Computed values

Crystal; Symmetry; Theory; Interband ε2 (3 eV); Interband ε2 (5 eV)
MnCo5; Cmmm; r2SCAN; 16; 5.6